Zn8Se4Te3S [R3m] / AM05 (remark: doubtful: it includes the strain energy of another functional's geometry) / energy of mixing ΔE_mix (reference states: Zn2SeTe and Zn2SeS, both in space group R3m) 10.93 meV per atom